Simulation summary

1. pristine Cu(100), reaction MoCl5 → MoCl4* + Cl* at a full inhibitor layer of butanethiol (bound by BuSH → C4H9S* + ½ H2; 5.9 per nm²), cell footprint 1.01 nm²: rev-vdW-DF2//r²SCAN+rVV10 (remark: not checked against measurements; an unconfirmed saddle) ΔE‡ relative to the separated reactants 1.10 eV, transition-state energy difference between the inhibited and uninhibited surfaces (inhibited − uninhibited, each at its best site) 4.06 eV
2. 0.50 ML O/W(110) in the (2×1) phase (3-fold hollow sites), reaction [C4H9S]* + Ru(EtCp)2 → EtCp* + [C4H9S]Ru(EtCp) (Ru(EtCp)2 = bis(ethylcyclopentadienyl)ruthenium) at a full inhibitor layer of butanethiol (bound by BuSH → C4H9S* + ½ H2; 5.3 per nm²), less one molecule per cell,, cell footprint 1.70 nm²: rev-vdW-DF2//r²SCAN+rVV10 (remark: not checked against measurements; a lower path may exist; from a constrained structure, not a true saddle; the reference layer relaxed to a lower form) ΔE‡ relative to the separated reactants 4.26 eV, barrier height measured from the adsorbed state 4.91 eV
3. bare Ru(0001), reaction HfCl4 → HfCl3* + Cl* at a full inhibitor layer of 1-hexene (bound by BuCHCH2 → C6H11* + ½ H2; 4.4 per nm²), 1.57 nm² cell: optB88-vdW//r²SCAN+rVV10 (remark: not checked against measurements; the inhibitors move aside, over an unknown barrier; the top may be a constrained point on the way into the layer) ΔE‡ relative to the separated reactants 0.64 eV, transition-state energy difference between the inhibited and uninhibited surfaces (inhibited − uninhibited, each at its best site) 2.89 eV
4. TiN(111) + 1 ML O (next-layer N sites) + 1/3 ML H (on O), reaction O-H* + HfCl4 → O-HfCl3* + HCl at a full inhibitor layer of 3-hexyne (bound by hexyne + H* → C6H11*; 3.1 per nm²), less one molecule per cell,, cell footprint 1.62 nm²: r²SCAN+rVV10 (remark: not checked against measurements; the top may be a constrained point on the way into the layer) ΔE‡ relative to the separated reactants -0.11 eV, barrier height measured from the adsorbed state 0.46 eV, transition-state energy difference between the inhibited and uninhibited surfaces (inhibited − uninhibited, each at its best site) 0.98 eV
5. a-HfO2 with an OH site density of 6.7 sites/nm², reaction O-H* + ZrCl4 → O-ZrCl3* + HCl at a full inhibitor layer of aniline (bound by aniline + OH* → C6H6N* + H2O; 4.2 per nm²), cell footprint 1.19 nm²: HSE06-D3(BJ)//r²SCAN+rVV10 (remark: not checked against measurements; one patch of a glass that a learned potential made) ΔE‡ relative to the separated reactants 0.51 eV, barrier height measured from the adsorbed state 1.23 eV, transition-state energy difference between the inhibited and uninhibited surfaces (inhibited − uninhibited, each at its best site) 2.37 eV, energy change of reaction from isolated reactants to adsorbed products -0.80 eV, E(separated products) − E(separated reactants) -0.51 eV
6. a-SiO2 with an OH site density of 4.1 sites/nm², reaction Mo(CO)6 → Mo(CO)5* + CO at a full inhibitor layer of octylphosphonic acid (bound by OctPO3H2 + OH* → PC8H18O3* + H2O; 4.1 per nm²), less one molecule per cell,, cell footprint 1.45 nm²: optB88-vdW//r²SCAN+rVV10 (remark: not checked against measurements; an unconfirmed saddle; one patch of a glass that a learned potential made; the reference layer relaxed to a lower form; the slab has a lower form) ΔE‡ relative to the separated reactants 1.26 eV, barrier height measured from the adsorbed state 1.97 eV, transition-state energy difference between the inhibited and uninhibited surfaces (inhibited − uninhibited, each at its best site) 1.12 eV